Computed values

compound; space group; system; theory; remark; result
Ga2Ag2S3Te; C2; Ge substituting for Ga, 1 in 8; r2SCAN meta-GGA; -; "unit-cell edge length a 12.23 Å; lattice parameter b 5.824 Å; c-axis length 6.034 Å; average of the 4 shortest interatomic distances from the doping site 2.486 Å; ΔV_atom/V_atom 1.076 %"
MgLu3Rh3Zn2; Amm2; -; DFT (PBEsol); -; electronic density of states near the Fermi level (within about 0.4 eV) 0.503 states/eV per atom
Al2CuPt2Ru; P-4m2; neutral Al self-interstitial, 24-atom cell, from the pure elements; r2SCAN meta-GGA; -; defect formation enthalpy ΔHf -3.02 eV
ZrMgSb2; P-3m1; (10-10)-oriented surface, 3.5 Å film; PET-OMat-S (machine-learned potential); -; surface energy 0.79 J/m2
Ni5Pd4CoFe; Cm; -; r²SCAN+rVV10; doubtful: it includes the strain energy of another functional's geometry; enthalpy of mixing ΔH_mix from the C2/m end members Co2Pd4Ni5 and Fe2Pd4Ni5 -4.776 meV per atom
Sn2BaTe3; Pmc21; neutral Te self-interstitial, 24-atom cell, from the pure elements; MS1; doubtful: it includes the strain energy of another functional's geometry; defect formation enthalpy ΔHf 0.86 eV
CuFe2Hf2; C2/c; -; OFR2; doubtful: it includes the strain energy of another functional's geometry; ΔEf -0.09 eV/atom
ZnK2Si2O6; C2221; S substituting for O (site 4 of 4), 1 in 24; HSE06 hybrid DFT; -; "calculated max. energy gap near EF 5.159 eV; calculated E_gap (HOMO-LUMO) 5.159 eV"
Ga4Ag8Sr; C2/m; neutral Ga vacancy defect, 26-atom cell, from the pure elements; r2SCAN meta-GGA; -; defect formation enthalpy ΔHf 0.77 eV
SiAsS; P-1; 2D form, 2 layers; DFT-LDA; -; hole effective mass (harmonic mean over directions) 2.027 m₀
LiN3; R-3m; O substituting for N (1-fold site), 1 in 24; HSE06 hybrid DFT; -; total spin magnetic moment of the cell 1 μB
CoFeLaAsN; Cmc21; -; r2SCAN meta-GGA; doubtful; atomic volume 15.0 Å³ per atom